First-principles data

Task: estimate the r2SCAN with semicore states result for an O atom (bonded to 1 In, 1 Ga and 2 Zn at 1.90 to 2.29 Å) in amorphous oxide with a metal composition of In:Ga:Zn = 2:1:1 (quenched structure 8, no defects) (remark: such values missed their lab check; a learned potential made the glass).
Answer: ¹⁷O quadrupolar coupling constant C_Q 3.81 MHz